## 5-layer stack of InSe in AbbA BccB CaaC AbbA CaaC stacking, site order: bottom to top, uppercase = anion
rev-vdW-DF2 with spin-orbit coupling results
remark: not checked against measurements
mean electrostatic potential at layer 2's atoms minus layer 1's (from the bottom): 14.0 mV
mean electrostatic potential at layer 3's atoms minus layer 2's (from the bottom): -3.8 mV
mean electrostatic potential at layer 4's atoms minus layer 3's (from the bottom): -10.9 mV
mean electrostatic potential at layer 5's atoms minus layer 4's (from the bottom): -9.6 mV